Calculated properties

Compound & Symmetry & Case & Method & Remark & Result \\
\hline
CdIn₂O₄ & No. 141 & Hf atom occupying an In lattice site, sublattice concentration 1/8 & r2SCAN & - & computed largest eigenvalue gap in the neighborhood of the Fermi level 1.593 eV; computed energy gap between occupied and unoccupied states 0.000 eV \\
Hf9In2Al & P4/mmm & neutral In vacancy, 24-atom cell & r2SCAN & - & average DOS within approximately ±0.4 eV of the Fermi level 0.857 states/eV per atom \\
ClHOSr & No. 186 & I atom occupying a Cl lattice site, sublattice concentration 1/8 & r2SCAN & - & substitution energy 1.4 eV \\
AlAsCa₂Ge & No. 2 & neutral Ca vacancy (8-fold site), 30-atom simulation cell & HSE06 & - & computed largest eigenvalue gap in the neighborhood of the Fermi level 0.258 eV; computed energy gap between occupied and unoccupied states 0.000 eV \\
BaRh2Ga5 & C2/m & - & HSE06 & - & average DOS within approximately ±0.4 eV of the Fermi level 0.378 states/eV per atom \\
AgNi2Pd2Sn & Imm2 & - & PET-OMat-S (machine-learned potential) & - & maximum phonon frequency at Γ (simulation cell) 311.5 cm⁻¹ \\
Co₈Mo & No. 139 & - & EAM (force field) & doubtful: it relaxed to a cell whose proportions differ from the given one's by over 8% & elastic constant C44 119.3 GPa; ν_VRH 0.390; speed of sound (longitudinal, polycrystalline) 4.922 km/s; polycrystalline transverse sound velocity 2.093 km/s; θD from elastic constants 310.6 K \\
MnS2O6F2 & P-3 & neutral Mn-on-S antisite, 33-atom cell & LDA & - & cell spin magnetic moment 16 μB; maximum local spin moment 4.513 μB \\
La₂ScTe₆Y₃ & No. 2 & neutral Sc on the Y site (site 2 of 2), 36-atom simulation cell & PBEsol & - & average DOS within approximately ±0.4 eV of the Fermi level 0.694 states/eV per atom \\
(001)-oriented Ba₂IrO₃ surface & No. 71 & 13.3 Å slab & HSE06 & doubtful: it includes the strain energy of another functional's geometry & surface energy γ 0.5 J/m2 \\
InAsF6 & R-3 & (11-20) surface, 15.2 Å film & PBEsol & - & surface energy γ 0.1 J/m2 \\
B₂O₉S₂ & No. 5 & - & SOGGA & - & computed VBM–CBM gap 7.2 eV \\